First-principles data

| compound | symmetry | system | expt. | method | remark | result |
|---|---|---|---|---|---|---|
| cubic CaCNi3 | Pm-3m | - | - | PBE | - | DOS within ~0.2 eV of EF 0.978 states/eV per atom; spin polarisation of the electronic states near the Fermi level -17.03 %; largest local spin magnetic moment μ_spin 0.115 μ_B; Hill shear modulus 27.39 GPa; Hill-averaged Young's modulus 77.30 GPa; second-order elastic constant C11 226.5 GPa |
| orthorhombic Pb2CdBa | Amm2 | - | - | PBEsol | - | DOS within ~0.2 eV of EF 0.418 states/eV per atom; avg. Fermi velocity vF 5.770 10⁵ m/s |
| orthorhombic PtSi | - | +3% (100) biaxial strain | - | PBEsol | - | DOS within ~0.2 eV of EF 0.261 states/eV per atom; elastic strain energy 24.67 meV/atom; average in-plane stress (tensile positive) 8.745 GPa |
| Cr3B4 | Immm | +4.5% biaxial strain in the (100) plane | - | MS2 | - | DOS within ~0.2 eV of EF 0.606 states/eV per atom; elastic strain energy 66.69 meV/atom; average in-plane stress (tensile positive) 28.50 GPa |
| NiSi2 | Fm-3m | - | - | PBEsol | - | DOS within ~0.2 eV of EF 0.297 states/eV per atom; avg. Fermi velocity vF 6.634 10⁵ m/s; Hill shear modulus 54.58 GPa; Hill-averaged Young's modulus 146.7 GPa; second-order elastic constant C11 202.1 GPa; second-order elastic constant C12 133.8 GPa |
| MgCu2-type Ru2Th | - | +2% (001) biaxial strain | - | r2SCAN | doubtful: the average over energy may be far from the value at the Fermi level itself, and can even change the other way | DOS within ~0.2 eV of EF 1.161 states/eV per atom |
| monoclinic ordered NiSi0.25Ge0.75 | Pm | uniaxial [010] strain of +2%, laterally clamped | - | r2SCAN | - | DOS within ~0.2 eV of EF 0.273 states/eV per atom; elastic strain energy 3.345 meV/atom; applied uniaxial stress (σ > 0 for tension) 4.115 GPa |
| rhombohedral Mo2WNb2 | R-3m | -1% (0001) biaxial strain | - | PBEsol | - | DOS within ~0.2 eV of EF 0.526 states/eV per atom; average in-plane stress (tensile positive) -3.460 GPa |
| orthorhombic Pt3Co3Mn2 | Pmm2 | - | - | LDA | - | DOS within ~0.2 eV of EF 1.522 states/eV per atom; spin polarisation of the electronic states near the Fermi level 20.26 %; largest local spin magnetic moment μ_spin 2.683 μ_B |
| tetragonal Sn2GaAu2Sb | P-4m2 | - | - | PBE | doubtful | DOS within ~0.2 eV of EF 0.490 states/eV per atom |
| tetragonal ordered Hf0.5Zr0.5N | P4/mmm | external pressure of 9 GPa | - | RPBE | - | DOS within ~0.2 eV of EF 0.314 states/eV per atom; avg. Fermi velocity vF 9.931 10⁵ m/s |
| B2 MnPt | Pm-3m | - | MnPt (ordered): ordered moment 4.3 μB (for Mn, neutron diffraction) | PBEsol | not the ground state | DOS within ~0.2 eV of EF 0.613 states/eV per atom; avg. Fermi velocity vF 5.645 10⁵ m/s; spin polarisation of the electronic states near the Fermi level -40.64 %; largest local spin magnetic moment μ_spin 3.840 μ_B; Drude ħω_p (rms average over x, y and z) 6.793 eV; direction-averaged ρλ 7.567 10⁻¹⁶ Ω m² |
| trigonal PdTe2 | P-3m1 | - | - | LDA | - | DOS within ~0.2 eV of EF 0.508 states/eV per atom |
| tetragonal VTaCN | P4/mmm | - | - | PBE | - | DOS within ~0.2 eV of EF 0.569 states/eV per atom; avg. Fermi velocity vF 5.074 10⁵ m/s |
| Nb2Cr2CN | P4mm | +1.5% uniaxial strain along [100] | - | PBE | - | DOS within ~0.2 eV of EF 0.428 states/eV per atom; elastic strain energy 3.346 meV/atom; applied uniaxial stress (σ > 0 for tension) 5.992 GPa |
| hexagonal AgMo | P-6m2 | - | - | LDA | - | DOS within ~0.2 eV of EF 0.733 states/eV per atom; avg. Fermi velocity vF 5.942 10⁵ m/s |
| BaSrNiAsO6 | F-43m | - | - | WC | doubtful | DOS within ~0.2 eV of EF 0.341 states/eV per atom |
| hexagonal RuLuB | P-62m | +2% (0001) biaxial strain, out-of-plane dimension fixed | - | PBEsol | doubtful | DOS within ~0.2 eV of EF 0.784 states/eV per atom; elastic strain energy 13.32 meV/atom |
| hexagonal VInP2Br2 | P-6m2 | +1% (0001) biaxial strain, out-of-plane dimension fixed | - | SCAN | - | DOS within ~0.2 eV of EF 0.549 states/eV per atom |
| trigonal Sn2CGe | P3m1 | - | - | PBEsol | - | DOS within ~0.2 eV of EF 0.174 states/eV per atom |
| TaBiI | P3m1 | - | - | PBE | - | DOS within ~0.2 eV of EF 0.723 states/eV per atom; avg. Fermi velocity vF 3.996 10⁵ m/s |
| hexagonal Ni5Sr | P6/mmm | at the lattice parameters of LaNi5 | - | PBEsol | - | DOS within ~0.2 eV of EF 1.206 states/eV per atom; spin polarisation of the electronic states near the Fermi level -49.54 %; largest local spin magnetic moment μ_spin 0.504 μ_B |
| MnAg2Sn | Fm-3m | - | - | PBE | - | DOS within ~0.2 eV of EF 0.338 states/eV per atom; avg. Fermi velocity vF 7.066 10⁵ m/s; spin polarisation of the electronic states near the Fermi level -34.17 %; second-order elastic constant C11 69.86 GPa; second-order elastic constant C12 81.79 GPa; second-order elastic constant C44 37.73 GPa |
| SnZrTe4 | - | 2D form | - | WC | - | DOS within ~0.2 eV of EF 0.330 states/eV per atom |
| orthorhombic AgW3 | Cmmm | external pressure of 4.5 GPa | - | PW91 | - | DOS within ~0.2 eV of EF 0.608 states/eV per atom; avg. Fermi velocity vF 5.465 10⁵ m/s |
| trigonal V2SSe2 | P-3m1 | external pressure of 2 GPa | - | rSCAN | doubtful: the run may have ended in a false, metastable or unconverged electronic or spin state | DOS within ~0.2 eV of EF 0.429 states/eV per atom; spin polarisation of the electronic states near the Fermi level 99.90 %; largest local spin magnetic moment μ_spin 1.953 μ_B |
| Pd | - | - | shear modulus 43.44 GPa (fcc (A1)), Young's modulus 123 GPa (polycrystal, 293 K), C11 222.13 GPa (single crystal, 293 K, ultrasonic), C12 176.1 GPa (fcc) | r2SCAN | - | DOS within ~0.2 eV of EF 2.059 states/eV per atom; avg. Fermi velocity vF 2.914 10⁵ m/s; Hill shear modulus 39.66 GPa; Hill-averaged Young's modulus 111.1 GPa; second-order elastic constant C11 214.2 GPa; second-order elastic constant C12 171.3 GPa |
| trigonal ZrHfCN | P3m1 | - | - | LDA | - | DOS within ~0.2 eV of EF 0.321 states/eV per atom; avg. Fermi velocity vF 5.040 10⁵ m/s |
| tetragonal Al4Sr | I4/mmm | +1.5% strain applied along the [001] axis | - | revPBE+D3(BJ) | doubtful | DOS within ~0.2 eV of EF 0.237 states/eV per atom |
| orthorhombic SiGe2 | Pnnm | - | - | LDA (VWN) | - | DOS within ~0.2 eV of EF 0.344 states/eV per atom |
| TiTaNbC3 | I4mm | - | - | PW91 | - | DOS within ~0.2 eV of EF 0.327 states/eV per atom |
| rhombohedral ordered In0.5Ga0.5P0.5Sb0.5 | R3m | - | - | PBE | - | DOS within ~0.2 eV of EF 0.146 states/eV per atom; avg. Fermi velocity vF 3.551 10⁵ m/s |